SiH$_{2}$I$_{2}$(ads) → SiH$_{2}$I(ads) + I(ads) on NbSi$_{2}$(10$\bar{1}$2) (Si termination, Br precoverage 6.5 nm⁻²), 1.53 nm² cell | optB88-vdW//rev-vdW-DF2 (remark: not checked against measurements; the surface itself rearranges; the layer rearranges into a higher form than its reference, and a lower one may exist) | reaction energy for separately adsorbed reactants and products: 0.34 eV